DFT results

HSE run on Cs2ZnRu(CN)6 (Fm-3m) finished: calculated minimum vertical gap between the valence and conduction bands = 6.10 eV
r2SCAN+rVV10 run on LiFeTe2 (I-42d) finished: calculated minimum vertical gap between the valence and conduction bands = 0.95 eV